First-principles data

## clean RuAl(110), surface Ru atom (bonded to 6 Al and 4 Ru, and to C of the adsorbate; 0.1 Å above the adsorbate-free surface's top heavy atom) beside intact adsorbed Mo(CO)6, surface concentration Γ = 1.00 nm⁻²
r²SCAN+rVV10 results
remark: at best metastable, as a reacted form is lower
shortest bond length Ru-Al: 2.58 Å
longest bond length Ru-Al: 2.75 Å
shortest bond length Ru-Ru: 2.93 Å
longest bond length Ru-Ru: 3.08 Å
bond length Ru-C (to the adsorbate): 1.93 Å